Calculated properties

H2O-based thermal ALD of iridium on Ir(211) from the acetylacetonate precursor Ir(C2H4)2(acac) (doses: 10 Pa for 2 s then 100 Pa for 10 s, with 5 s purges, acac: acetylacetonate) was studied in a mean-field microkinetic model on r²SCAN+rVV10//rev-vdW-DF2 (worse than guessing on published processes) (remark: this model missed its lab check; every site acts as a step edge in the model; the model has no sink for the precursor's carbon, so any that stays limits growth; self-limited growth, with solid C favoured), where its net Ir growth per cycle (200 °C) equals 0.20 atoms/nm².